Simulation summary

compound	space group	theory	remark	result
Pd6Ge2Si	#189	DFT (PBEsol)	-	mass density 10.40 g/cm^3; nearest-neighbor distance averaged over all atoms 2.489 Å; lattice constant a 6.604 Å; c 3.432 Å; mean first-shell distance ⟨R⟩ for the Pd site 2.806 Å
VCu3	#194	r2SCAN meta-GGA	not the ground state	mass density 8.093 g/cm^3; nearest-neighbor distance averaged over all atoms 2.569 Å; lattice constant a 5.215 Å; c 4.208 Å; minimum pair distance r_min around Cu sites 2.558 Å
Au2Al	#15	r2SCAN meta-GGA	-	mass density 13.84 g/cm^3; nearest-neighbor distance averaged over all atoms 2.562 Å; lattice constant a 8.534 Å; cell parameter along the b axis 5.020 Å; c 5.646 Å; β angle of the conventional unit cell 123.4 deg
Tl2LiAgBr2Cl2	#25	DFT (PBEsol)	-	mass density 5.789 g/cm^3; nearest-neighbor distance averaged over all atoms 2.695 Å; lattice constant a 4.114 Å; cell parameter along the b axis 5.293 Å; c 9.935 Å; Tl-site bond length averaged over the 14 nearest neighbours 3.726 Å
In4SeS3	#8	rev-vdW-DF2	-	mass density 4.764 g/cm^3; nearest-neighbor distance averaged over all atoms 2.563 Å; lattice constant a 16.61 Å; cell parameter along the b axis 3.941 Å; c 6.822 Å; β angle of the conventional unit cell 97.81 deg
Cd2Pb2S2SeTe	#38	r2SCAN meta-GGA	-	mass density 5.957 g/cm^3; nearest-neighbor distance averaged over all atoms 2.700 Å; lattice constant a 4.399 Å; cell parameter along the b axis 9.776 Å; c 11.79 Å; Pb-site bond length averaged over the 4 nearest neighbours 2.945 Å
B5Al2As3Sb4	#160	r2SCAN meta-GGA	-	mass density 5.136 g/cm^3; nearest-neighbor distance averaged over all atoms 2.257 Å; lattice constant a 3.711 Å; c 66.68 Å; B-site bond length averaged over the 4 nearest neighbours 2.248 Å
As4SSe5	#12	r2SCAN meta-GGA	-	mass density 4.964 g/cm^3; nearest-neighbor distance averaged over all atoms 2.463 Å; lattice constant a 17.42 Å; cell parameter along the b axis 3.779 Å; c 7.509 Å; β angle of the conventional unit cell 100.4 deg